{"formula": "Y3InN", "sg": "Pm-3m", "xc": "PBEsol", "lowest optical phonon frequency at Γ (imaginary shown as negative) [1/cm]": 114.0, "electron-phonon coupling strength λ": 0.197, "conduction-electron mean free path at 300 K [nm]": 10.69}
{"formula": "RbAg3Te2", "sg": "P-3m1", "case": "+1.6% biaxial strain in the (0001) plane, other dimensions held", "xc": "r2SCAN", "static dielectric constant ε_0": 7.0}